Computed values

formula  symmetry  case  theory  remark  result
yttrium aluminum garnet (Y$_{3}$Al$_{5}$O$_{12}$)  -  Ag substituting for Y  DD-RSH-CAM  -  nearest-neighbor Ag-O distance (charge state -1) 2.18 Å; magnitude of the Ag displacement from its lattice site for defect charge -1 0.18 Å; nearest-neighbor Ag-O distance (charge state -2) 2.45 Å; magnitude of the Ag displacement from its lattice site for defect charge -2 0.00 Å
Ge(111), with one H on each top Ge atom  -  etch step (*Ge)SiH2Cl + HF(g) → *GeH + SiH2ClF(g) (HF breaking the last Si-Ge back bond), 1.25 nm² cell  transition-state theory on HSE06-D3(BJ)//r2SCAN+rVV10 with a ωB97M-V cluster correction  r2SCAN+rVV10 missed its lab check on barriers  log base 10 of the number of barrier crossings per second per open site from the gas at 25 °C and 1 Torr -21.2; log base 10 of the number of barrier crossings per second per open site from the gas at 250 °C and 1 Torr -11.0; log base 10 of the number of barrier crossings per second per open site from the gas at 600 °C and 1 Torr -5.4; log₁₀[k(25 °C)/s⁻¹] for reaction from the adsorbed complex -15.0; log₁₀[k(250 °C)/s⁻¹] for reaction from the adsorbed complex -3.6
GaMe3 adsorbed on bare tetragonal W2N(001), of the β-Mo2N type  -  coverage 0.68 per nm², reacted: split into GaCH3 (on W) and 2 × CH3 (on W), 2 Ga-C bonds opened  r2SCAN+rVV10  this method missed its lab check; the surface is metastable, as it has a lower form; other products may be lower  reactive adsorption energy E$_{ads}$ vs. gas-phase adsorbate (more negative = stronger binding) -3.53 eV
one chlorine atom introduced into the amorphous TiSi structure  -  neglecting quantum-mechanical tunneling, mean for the set of cells  r2SCAN + harmonic transition-state theory  not checked against measurements; a site's energy may be too low, if the glass itself settled; a most stable site has a host atom moved to another place, and a lower one may have been missed; one hop may have a higher saddle; a saddle's energy may be too low, if the glass itself settled; an unconverged hop may be higher; for H in metallic glasses such barriers are mostly above the measured ones; a learned potential made the glass; may be off by several orders of magnitude  decimal logarithm of diffusivity D in m²·s⁻¹ at T = 25 °C -54.4; decimal logarithm of diffusivity D in m²·s⁻¹ at T = 100 °C -44.9; decimal logarithm of diffusivity D in m²·s⁻¹ at T = 400 °C -28.0
adsorbate-free anatase TiO$_{2}$(101)  -  band of the Mo-O stretch of O bonded to Mo and two Ti (one mode per cell) at the reacting site before the step MoO2Cl* → MoO2* + Cl* (earlier: MoO2Cl2 dissociates at its bond to Cl), simulation cell of 1.2 nm²  DFT-PBEsol  such values missed their lab check in r2SCAN+rVV10  harmonic wavenumber 764 cm^-1
the aqueous cleavage of the Si-H bond of Si(SiH3)3-H (a cluster model of silicon) by OH⁻  -  no further explicit waters, etchant at 1 mol/L, associative path  ωB97M-V/SMD//B3LYP-D4  this method missed its lab check; with so few waters the separated reactants lie too high, so the etchant seems too reactive  relative electronic energy of the pre-reactive complex (separated reactants set to zero) -7.8 kJ mol⁻¹; ΔE$_{elec}$ of the intermediate (adduct) vs. separated reactants -55.2 kJ mol⁻¹; ΔE$_{el}$(TS2, Si–H cleavage + H transfer) vs. separated reactants -3.1 kJ mol⁻¹; electronic energy of the exit-channel complex relative to the separated-reactant asymptote -82.0 kJ mol⁻¹
Si(001)-(2×1):H surface, apart from the reacting sites  -  reaction SiH3Cl(g) → SiH2Cl* + H* (dissociative adsorption) at neighbouring atoms of two dimers in one row (bare Si and bare Si), surface supercell of 2.36 nm²  RPBE//r2SCAN+rVV10  r2SCAN+rVV10 missed its lab check on barriers; a barrierless path may exist  activation energy with respect to the adsorbed reactant -0.03 eV; energy of the transition state above the separated reactants 0.07 eV; reverse activation barrier E$_{a}$(rev) 2.09 eV; E$_{a}$,overall (largest energy increase from any state to a later one) 0.10 eV
bilayer of MoSiGeN4 (N-Si-N-Mo-N-Ge-N from the bottom) on WSi2N4 in AbBcBbA BcCaCcB stacking  -  sites labeled bottom to top, uppercase for anions and lowercase for cations, strained to the same lattice parameter  rev-vdW-DF2 with spin-orbit coupling  not checked against measurements  energy of the valence band top at the Gamma point measured from the vacuum level above -5.707 eV; fraction of the VBM state localized on layer 1 from the bottom 98 %; fraction of the VBM state localized on layer 2 from the bottom 2 %; conduction band edge at K with respect to the vacuum level above the slab -4.525 eV; layer-projected weight of the conduction band minimum (CBM) on layer 1 from the bottom 0.00 %; layer-projected weight of the conduction band minimum (CBM) on layer 2 from the bottom 100 %
amorphous SiO2 with 4.1 OH per nm²  -  etch step (*O)3SiF + CF2(g) → (*O)2SiF-CF2-*O (CF2 inserting into the Si-O back bond), at a site with one Si that starts bonded to F at 1.58, O at 1.60, O at 1.61 and O at 1.63 Å, whose 1.60 Å bond breaks, 1.45 nm² cell  rev-vdW-DF2//r2SCAN+rVV10  r2SCAN+rVV10 missed its lab check on barriers; one patch of a glass that a learned potential made; one site of one small amorphous model; the reference surface relaxed to a lower form; the surface is metastable, as it has a lower form  reaction barrier measured from the adsorbed initial state 0.50 eV; ΔE$_{TS}$ vs. isolated reactants 0.36 eV; backward barrier 0.81 eV; overall activation barrier ΔE‡ (largest uphill difference between any state and a subsequent one) 0.50 eV
amorphous In-Ga oxide (In:Ga = 1:1)  -  O atom (bonded to 3 In; 2.81 Å from the defect) at interstitial H (charge +1; as a hydroxyl; nearest metals Ga at 2.5 Å, In at 2.7 Å, In at 2.7 Å, Ga at 2.8 Å and In at 3.1 Å)  DFT-r2SCAN  such values missed their lab check; a learned potential made the glass  ¹⁷O quadrupolar coupling constant C_Q 5.38 MHz; electric field gradient asymmetry parameter 0.35
alpha-Al$_{2}$O$_{3}$  R$\bar{3}$c, #167  Ga substituting for Al next to Ge substituting for Al, charge 0, spin 1/2, about C3 symmetry, nucleus: O with 3 Al at 1.83 to 1.96 Å and 1 Ge at 1.97 Å, 1.97 Å from the atom with the most spin, mean of 3 alike  DFT-HSE06  this charge is never the stable one  ¹⁷O HFC principal value A$_{ii}$ (lowest in magnitude) -114 MHz; ¹⁷O principal hyperfine coupling constant (middle by magnitude) -114 MHz; largest-magnitude principal value of the ¹⁷O hyperfine tensor -174 MHz; core-polarization contribution to the ¹⁷O isotropic hyperfine coupling constant 14.5 MHz
breakdown of CCHCHCC already adsorbed on Si/Ti-terminated Ti$_{5}$Si$_{3}$(0001) into CHCHC* and C2*  -  -  RPBE//rev-vdW-DF2  not checked against measurements; the program warned about an electronic state; an adsorbed atom has sunk below the surface  surface reaction energy ΔE, each adsorbate in its own cell -1.91 eV
GaP  -  N substituting for P next to Si substituting for Ga, charge 0, spin 1/2, about Cs symmetry, nucleus: N with 1 Si at 1.83 Å and 3 Ga at 2.12 to 2.14 Å, part of the defect, 1.83 Å from the atom with the most spin  r2SCAN on HSE06 geometries  probably depends on the cell's size  ¹⁴N NQCC 0.54 MHz; spin density integrated over the atom's Voronoi cell 0.083 electrons
gas-phase ligand-exchange reaction (η5-C5H5)Ni(C3H5) + SiCl$_{4}$ → (η5-C5H5)NiCl + SiCl$_{3}$CH$_{2}$CHCH$_{2}$  -  -  ωB97M-V//ωB97X-D3(BJ)  not checked against measurements; part of the path wasn't followed, so the barrier may be higher  activation enthalpy at 298 K relative to the separated reactants on the singlet surface 116.7 kJ mol⁻¹
InP  -  P-on-In antisite defect next to a P-on-In antisite defect, charge -1, spin 1/2, about C1 symmetry, nucleus: In with 4 P at 2.54 to 2.66 Å, 4.39 Å from the atom with the most spin  DFT-HSE06  this charge is never the stable one; the isotropic part lacks core polarization  principal ¹¹⁵In hyperfine coupling constant of smallest magnitude 264 MHz; indium-115 hyperfine tensor eigenvalue with the second-largest absolute value 271 MHz; largest-magnitude principal value of the ¹¹⁵In hyperfine tensor 293 MHz
substrate-free ZrO$_{2}$ film 6 cation layers thick, cut parallel to the (101) plane of the tetragonal P42/nmc crystal  -  indexed on a 3.6 × 3.6 × 5.2 Å cell, with 2 H2O taken up on each face, doped with 1 Al for Zr and 1 interstitial H per 45 Å² cell, dopants in the second cation layer  LDA on r2SCAN+rVV10 geometries  the same calculation in r2SCAN+rVV10 missed its lab check; the doped film is only metastable with the dopants in the middle  solute segregation energy E$_{segr}$ from the film's mid-thickness (negative for favourable segregation) -0.773 eV per Al